Calculated properties

Within GGA-PBE, a (010)-oriented Ga3AsSb2 surface (Imm2) (d_slab = 19.3 Å) is found to have a γ_surf of 0.45 J/m^2.
Within PET-MAD-S 1.6 (machine-learned potential), a (110)-oriented MgAg2Al surface (Fm-3m) (d_slab = 9.2 Å) is found to have a γ_surf of 0.94 J/m^2.
a (100)-oriented ordered Sc0.6In0.4N surface (C2/m) (d_slab = 4.6 Å) was studied in LDA (remark: doubtful: it includes the strain energy of another functional's geometry), where its γ_surf equals 2.53 J/m^2.
Within r2SCAN+SOC, a (11-20)-oriented SrPtZnGa surface (R3m) (d_slab = 6.5 Å) (remark: doubtful: it includes the strain energy of another functional's geometry) is found to have a γ_surf of 0.93 J/m^2.
Within revPBE, the (100) surface of Mg2CdO3 (C2/m) (13.2 Å film) (remark: doubtful: it includes the strain energy of another functional's geometry) is found to have a γ_surf of 0.43 J/m^2.
The (110) surface of ZrSnS4 (Imma) (5.1 Å film) was studied in GGA-PBEsol, where its γ_surf equals 0.41 J/m^2.
The (010) surface of Ga3AlP3As (Cm) (3.9 Å film) was studied in LDA (remark: doubtful: it includes the strain energy of another functional's geometry), where its γ_surf equals 0.76 J/m^2.
Within MACE-MPA-0 (machine-learned potential), a (111)-oriented fcc gold surface (d_slab = 9.4 Å) is found to have a γ_surf of 0.69 J/m^2. When Au (Fm-3m) is measured, the mean surface energy is 1.4 J/m² (solid-vapor).
Within PET-MAD-S 1.6 (machine-learned potential), a (110)-oriented L10 MgIn surface (d_slab = 18.3 Å) is found to have a γ_surf of 0.62 J/m^2.
a (11-20)-oriented ScInGaN3 surface (P3m1) (d_slab = 9.5 Å) was studied in PET-OMat-S (machine-learned potential), where its γ_surf equals 1.55 J/m^2.
Within revPBE, a (010)-oriented m-zirconium dioxide surface (d_slab = 5.2 Å) (remark: doubtful: it includes the strain energy of another functional's geometry) is found to have a γ_surf of 2.19 J/m^2. In the lab, ZrO2 (monoclinic, P21/c) shows a mean surface energy of 2.9 J/m² (surface enthalpy, hydrated surface, averaged over facets, calorimetry on nanoparticles).
Within GGA-PBE, a (111)-oriented CaF2-type cobalt disilicide surface (d_slab = 15.5 Å) is found to have a γ_surf of 1.42 J/m^2.
Within BLYP, the (0001) surface of beta-Sn3N4 (P63/m) (5.2 Å film) (remark: doubtful: it includes the strain energy of another functional's geometry) is found to have a γ_surf of 1.36 J/m^2.
a (010)-oriented Ge2ScSbTe5 surface (Cm) (d_slab = 11.9 Å) was studied in MACE-MPA-0 (machine-learned potential), where its γ_surf equals 0.08 J/m^2.
a (11-20)-oriented Si3CGe2 surface (P3m1) (d_slab = 5.4 Å) was studied in GGA-PBE, where its γ_surf equals 0.69 J/m^2.
Within PET-OMat-S (machine-learned potential), a (100)-oriented Co2Sb surface (P4/nmm) (d_slab = 5.6 Å) is found to have a γ_surf of 1.21 J/m^2.
Within GGA-PBEsol, a (10-10)-oriented 6H-zinc sulphide surface (P63mc) (d_slab = 7.5 Å) (remark: doubtful: it includes the strain energy of another functional's geometry) is found to have a γ_surf of 0.88 J/m^2.
Within GGA-PBEsol, a (100)-oriented PtNi3Al4 surface (Cmmm) (d_slab = 8.7 Å) is found to have a γ_surf of 2.36 J/m^2.
a (101)-oriented RhCo2Pt3 surface (P4/mmm) (d_slab = 5.3 Å) was studied in GGA-PBE, where its γ_surf equals 1.85 J/m^2.
a (11-20)-oriented GaAlNAs surface (R3m) (d_slab = 5.3 Å) was studied in r2SCAN+rVV10 (remark: doubtful: it includes the strain energy of another functional's geometry), where its γ_surf equals 0.69 J/m^2.
Within PET-OMat-S (machine-learned potential), a (100)-oriented dicobalt carbide surface (Pnnm) (d_slab = 8.6 Å) is found to have a γ_surf of 2.25 J/m^2.
The (110) surface of CoNiGeSi (Pmm2) (6.7 Å film) was studied in PET-OMat-S (machine-learned potential) (remark: doubtful), where its γ_surf equals 0.94 J/m^2.
The (0001) surface of α-quartz SiO2 (P3121) (9.2 Å film) was studied in BLYP (remark: doubtful: it includes the strain energy of another functional's geometry), where its γ_surf equals 2.12 J/m^2. As measured, SiO2 (quartz, P3121) has a mean surface energy of 0.78 J/m² (powder).
a (010)-oriented orthorhombic magnesium silicon nitride surface (Pna21) (d_slab = 6.5 Å) was studied in PET-OMat-S+D3(BJ) (machine-learned potential), where its γ_surf equals 2.41 J/m^2.
a (110)-oriented boron nitride surface (F-43m) (d_slab = 10.2 Å) was studied in WC (remark: doubtful: it includes the strain energy of another functional's geometry), where its γ_surf equals 3.37 J/m^2.
a (0001)-oriented Pt3In2 surface (P63/mmc) (d_slab = 13.7 Å) was studied in GGA-PBE (remark: doubtful: it includes the strain energy of another functional's geometry), where its γ_surf equals 0.93 J/m^2.
a (11-20)-oriented Ti2Co3Al3 surface (R3m) (d_slab = 6.9 Å) was studied in GGA-PBEsol, where its γ_surf equals 1.53 J/m^2.
Within PET-OMat-S (machine-learned potential), the (11-20) surface of Be2Co4GaGe (R-3m) (3.8 Å film) is found to have a γ_surf of 1.92 J/m^2.
Within PET-OMAD-S+D3(BJ) (machine-learned potential), the (010) surface of AgCuS (Cmcm) (13.5 Å film) is found to have a γ_surf of 0.87 J/m^2.
a (11-20)-oriented ZrNb3C4 surface (R-3m) (d_slab = 4.8 Å) was studied in GGA-PBE, where its γ_surf equals 3.19 J/m^2.
a (11-20)-oriented YAl2Si2 surface (P-3m1) (d_slab = 8.4 Å) was studied in GGA-PBEsol, where its γ_surf equals 1.25 J/m^2.
a (010)-oriented ordered In0.5Ga0.5N surface (Pmc21) (d_slab = 5.8 Å) was studied in MACE-MPA-0+D3(BJ) (machine-learned potential), where its γ_surf equals 1.58 J/m^2.